Simulation summary

NH2 adsorbed on Mo(110) precovered with 1.7 C6H6 per nm² (1.75 nm² cell) was studied in rev-vdW-DF2 (remark: this method missed its lab check on clean surfaces; the clean surface's cell may differ in width), where its weakening of adsorption relative to the clean surface (positive if weaker) equals 0.08 eV.
HCO adsorbed on Rh(111) with an O precoverage of 7.9 nm⁻² (1.01 nm² surface supercell) was studied in RPBE//rev-vdW-DF2 (remark: the same calculation in rev-vdW-DF2 missed its lab check on clean surfaces; the layer rearranges into a higher form than its reference, and a lower one may exist; an adsorbed state may be short-lived; the search may have missed a lower arrangement of the layer), where its weakening of adsorption relative to the clean surface (positive if weaker) equals 0.94 eV.
atomic H adsorbed on Ru(0001) precovered with 1.3 PhEt per nm² (1.59 nm² cell, PhEt: ethylbenzene) was studied in optB88-vdW//rev-vdW-DF2 (remark: the same calculation in rev-vdW-DF2 missed its lab check on clean surfaces; the clean surface's cell may differ in width), where its weakening of adsorption relative to the clean surface (positive if weaker) equals 0.03 eV.
CuCl on chlorine-covered, Al-terminated θ-CuAl2(001) (Cl coverage 5.5 nm⁻²) (1.46 nm² surface supercell) was studied in r2SCAN+rVV10//rev-vdW-DF2 (remark: the same calculation in rev-vdW-DF2 missed its lab check on clean surfaces; the layer rearranges into a higher form than its reference, and a lower one may exist; an adsorbed state may be short-lived), where its weakening of adsorption relative to the clean surface (positive if weaker) equals 0.82 eV.
Within optB88-vdW//rev-vdW-DF2, O2 adsorbed on the (111) face of iridium with an existing adlayer of 1.2 EtCp/nm² (1.61 nm² surface supercell) (remark: the same calculation in rev-vdW-DF2 missed its lab check on clean surfaces; the clean surface's cell may differ in width) is found to have a weakening of adsorption relative to the clean surface (positive if weaker) of -0.18 eV.
Within optB88-vdW//rev-vdW-DF2, RuH2(PF3)2 adsorbed on the Al-terminated RuAl(100) surface precovered with 7.4 Al atoms/nm² (1.07 nm² surface supercell) (remark: the same calculation in rev-vdW-DF2 missed its lab check on clean surfaces; an adsorbed state may be short-lived) is found to have a weakening of adsorption relative to the clean surface (positive if weaker) of 0.48 eV.
SiH4_ad on the CoSi(100) facet terminated by both Co and Si and already bearing Cl adatoms at an areal density of 8.5 nm⁻² (1.17 nm² surface supercell) was studied in rev-vdW-DF2 (remark: this method missed its lab check on clean surfaces; the surface itself rearranges; it may split as it lands; it binds differently on the clean surface), where its weakening of adsorption relative to the clean surface (positive if weaker) equals 0.87 eV.
AlH3(N(CH3)3) adsorbed on Al/Ni-terminated NiAl(110) precovered with 1.2 acac per nm² (1.64 nm² cell, acac: acetylacetonate) was studied in r2SCAN+rVV10//rev-vdW-DF2 (remark: the same calculation in rev-vdW-DF2 missed its lab check on clean surfaces; the clean surface's cell may differ in width), where its weakening of adsorption relative to the clean surface (positive if weaker) equals 0.14 eV.